- α-cristobalite SiO2(101) with 4.9 single silanols per nm², band of the antisymmetric C-H stretch of CH3 bonded to N (2 modes per cell) at the reacting site after the step O-HfCl3* + Me2NNH2 → O-HfCl2(NHNMe2)* + HCl (earlier: HfCl4 binds at O-H and loses Cl as HCl), 1.6 nm² cell: rev-vdW-DF2 (remark: the product may have lower forms) avg. bond length (stretching bonds) 1.097 Å